First-principles data

HSE06+D3 gives GaSeI (space group P21/m) a lowest optical phonon at the zone centre (negative if imaginary) of 33.69 cm⁻¹.
LDA (VWN) predicts that YNi4Ga (space group Cmmm) (on the lattice of YNi4Si) has a computed band gap of 0.0 eV.
rVV10 predicts that Br3F (space group Cmc21) (at 6 GPa) (remark: without LO-TO splitting) has a highest zone-center phonon of 290 cm-1.
SCAN predicts that ordered BCl1.5I1.5 (space group Pm) (remark: doubtful: it includes the strain energy of another functional's geometry) has a formation energy of -0.7 eV/atom.